First-principles data

formula & space group & theory & CBM effective mass [mₑ] \\
\hline
AlGa$_3$O$_4$F$_4$ & No. 156 & PBEsol+D3 & 0.34 \\
Cs3KRb2Au3Br3 & Cm & r2SCAN & 0.43 \\